First-principles data

the reaction HfHCpCl2* → HfHCl2* + (Cp)* on Hf/N-terminated HfN(100) was studied in harmonic transition-state theory on optB88-vdW//rev-vdW-DF2 (remark: the same calculation in rev-vdW-DF2 missed its lab check on barriers; DFT didn't follow the whole path), where its lg(k_fwd/s⁻¹) at 200 °C equals -0.9, its lg(k_fwd/s⁻¹) at 300 °C equals 1.6, its lg(k_fwd/s⁻¹) at 400 °C equals 3.3 and its base-10 logarithm of the per-site reverse rate constant in s⁻¹ at 300 °C and unit coverages equals 5.9. A Ti atom (bonded to 5 N at 2.00 to 2.16 Å and 1 F at 2.10 Å; bonded to the added F; in the electrode's outer plane) at F on O's site (1.9 Å into the amorphous ZrO2 from the electrode's outer plane) in a stack of amorphous ZrO2 between TiN(001) electrodes with 5.2 more O per nm² was studied in r2SCAN ΔSCF (remark: atoms' shifts narrowly missed their lab check; one small model of the interface), where its Ti 2p3/2 BE (vs. EF, calibrated to one measured line) equals 455.57 eV and its Ti 2p core-level shift relative to the mean binding energy inside the defect-free electrode equals 0.49 eV. the reaction Cu(hfac)2* → Cu(CF3C(O)CC(CF3)O)(hfac)* + H* on Al/Cu-terminated θ-CuAl2(101) (hfac: hexafluoroacetylacetonate) was studied in harmonic transition-state theory on RPBE//rev-vdW-DF2 (remark: a bond is so stretched that an adsorbate may be little more than its pieces; the surface itself rearranges; the barrier may be far too high, as the path may not begin at the reactant's lowest pose; it probably has a faster way to split), where its lg(k_fwd/s⁻¹) at 200 °C equals -2.9, its lg(k_fwd/s⁻¹) at 300 °C equals -0.2 and its lg(k_fwd/s⁻¹) at 400 °C equals 1.8. Within rev-vdW-DF2, Si2Cl6 adsorbed on (111)-oriented, Ni/Si-terminated NiSi after prior adsorption of 2.6 PF3 per nm² (1.16 nm² surface supercell) is found to have a q_ads (Bader) of 0.02 e, a ΔΦ (after minus before adsorption) of -0.09 eV and a highest harmonic wavenumber of the adsorbate of 591 cm^-1. Within r2SCAN on PBEsol geometries, Hf randomly substituted for Al in ruthenium monoaluminide (RuAl) (No. 221) (11.8 defects per 100 lattice sites, i.e. 24% of the Al sublattice) is found to have a DOS at EF of 0.72 states/(eV atom). Within r2SCAN molecular dynamics, the recoil ejection of H from the surface of Si(110), with one H on each top Si atom, then modified (added HCl: 4.8 per nm²) (kick along the outward normal to the H atom, which has 1 H-Si bond to the surface and lies 0.81 Å below the highest atom, 1.25 nm² cell at 0 K) (remark: this method missed its lab check on differences between elements' cohesive energies; from the kinematics of one elastic head-on hit from behind, so not a sputtering threshold) is found to have a He ion energy required to give the threshold recoil in a head-on elastic collision of 6.51 eV, a Ne ion energy required to give the threshold recoil in a head-on elastic collision of 23.1 eV, an Ar ion energy required to give the threshold recoil in a head-on elastic collision of 43.6 eV, a Kr ion energy required to give the threshold recoil in a head-on elastic collision of 89.1 eV, a Xe ion energy required to give the threshold recoil in a head-on elastic collision of 138 eV and a min. e-beam energy for threshold recoil of 1.92 keV. Within rev-vdW-DF2, a single Cr adatom on monolayer 1T-SnS2 (remark: the same calculation in r2SCAN+rVV10 missed its lab check on barriers; a closer site of lower spin may have been missed; the program warned about an electronic state) is found to have a ΔE_hop, easy direction of 1.291 eV. A Zn atom (bonded to 4 O; 3.93 Å from the defect) at an O vacancy (charge 0; the missing O was bonded to 3 Ga; nearest metals Ga at 1.5 Å, Ga at 1.6 Å, Ga at 2.1 Å, Ga at 3.6 Å and Ga at 3.7 Å) in amorphous gallium-zinc oxide (5:1 Ga:Zn) was studied in r²SCAN (remark: not checked against measurements; a learned potential made the glass; with the core hole its sign may differ), where its initial-state Zn 1s core-level binding energy shift relative to the Zn average in the defect-free film equals 0.41 eV and its Zn 1s BE shift (initial state only, same atom, defective minus pristine) equals 0.03 eV. Within harmonic transition-state theory on optB88-vdW//rev-vdW-DF2, the dissociation of adsorbed CoH(PF3)4 into adsorbed CoH(PF3)3 and PF3 on the Co/Si-terminated CoSi(100) surface bearing 10.2 H atoms per nm² (1.56 nm² surface supercell) (remark: the same calculation in rev-vdW-DF2 missed its lab check on clean surfaces' barriers; only an estimate, as no saddle converged; may be too fast, as any rise to the separated fragments isn't counted) is found to have a lg(k_fwd/s⁻¹) at 200 °C of -12.2, a lg(k_fwd/s⁻¹) at 300 °C of -8.1, a lg(k_fwd/s⁻¹) at 400 °C of -5.3 and a log10 of the reactive sticking probability at 300 °C, assuming no blocking by the layer of -19.2. the aqueous oxidation of the Si-C bond of Si(OH)2F-CH3 (a cluster model of a low-k organosilicate) by H2SO5 (3 further explicit waters, etchant at 1 mol/L, its parts already together, multistep oxidation) was studied in PBE0-D3(BJ)/SMD//B3LYP-D4 (remark: this method missed its lab check), where its largest free energy barrier at 25 °C measured from the reactants or any preceding minimum equals 125.6 kJ mol⁻¹ and its log10(k_Eyring/s⁻¹) per bond at 25 °C with 1 mol/L pre-associated etchant equals -9.2. Within LAK on r2SCAN geometries, an O atom (bonded to 1 In and 3 Zn; 3.08 Å from the defect) at an O vacancy with one H 3.7 Å away (charge -1; as H on metal; the missing O was bonded to 2 In and 2 Zn; the metals nearest to the vacant site are Zn at 1.8 Å, In at 2.0 Å, Zn at 2.3 Å, In at 2.7 Å and In at 3.4 Å) in amorphous phase of In-Ga-Zn-O with 5:1:6 cation stoichiometry (remark: such values missed their lab check; a learned potential made the glass; it may ionize in a larger cell; metals trap two of the electrons, and in HSE06 such forms are almost never as stable as charge +1) is found to have a ¹⁷O quadrupole coupling constant (C_Q) of -1.39 MHz. An O atom (bonded to 2 Ga and 2 Zn; 3.05 Å from the defect) at an O vacancy holding one H (charge +1; as H on metal; the missing O was bonded to 1 In, 2 Ga and 1 Zn; nearest metals Ga at 1.8 Å, In at 2.3 Å, Ga at 2.8 Å, Zn at 2.9 Å and Zn at 3.2 Å) in amorphous phase of In-Ga-Zn-O with 1:4:1 cation stoichiometry was studied in r²SCAN (remark: not checked against measurements; a learned potential made the glass; without the cell's charged background, about 0.2 eV higher per unit of positive charge; with the core hole its sign may differ), where its initial-state O 1s core-level binding energy shift relative to the O average in the defect-free film equals -0.03 eV and its O 1s BE shift (initial state only, same atom, defective minus pristine) equals 0.37 eV. Pt in an interstitial position in zinc blende gallium monoarsenide was studied in r2SCAN with HSE06 band edges (remark: a lower state may be missing; unreliable, as a larger cell changes the relaxation energy greatly), where its relaxation energy for electron capture in charge state +1 equals 0.15 eV. Within DLPNO-CCSD(T)/CBS//B3LYP-D4 plus ωB97M-V/SMD solvation, the aqueous process yielding Si(CH3)2(CH2Cl)(OP(O)(OH)2) + SiH3(OH) from Si(CH3)2(CH2Cl)(OSiH3) + H3PO4 (1 molar in pure water, molecules treated as undissociated, explicit solvent omitted) (remark: checked against only a few measurements) is found to have a Gibbs free energy change for the reaction at 25 °C of 4.8 kJ mol⁻¹. the reaction Zr(CH3)2Cp2* → Zr(CH3)2(Cp)* + (Cp)* on Al-terminated D023-ZrAl3(110) was studied in harmonic transition-state theory on r2SCAN+rVV10//rev-vdW-DF2 (remark: the same calculation in rev-vdW-DF2 missed its lab check on barriers; the barrier may be far too high, as the path may not begin at the reactant's lowest pose; the saddle is mainly another motion than the bond's breaking), where its lg(k_fwd/s⁻¹) at 200 °C equals -2.0, its lg(k_fwd/s⁻¹) at 300 °C equals 0.6, its lg(k_fwd/s⁻¹) at 400 °C equals 2.4, its base-10 logarithm of the per-site reverse rate constant in s⁻¹ at 300 °C and unit coverages equals -6.9 and its log10 of the reactive sticking coefficient at 300 °C equals -10.8. O interstitial migration in tantalum disilicide (TaSi2) (No. 180) (highest saddle point for diffusion in the (001) plane, O coordinated by 2 Si and 1 Ta) was studied in r²SCAN, where its QTAIM atomic charge q(O) equals -1.68 e and its V_Bader(O) equals 9.8 Å3.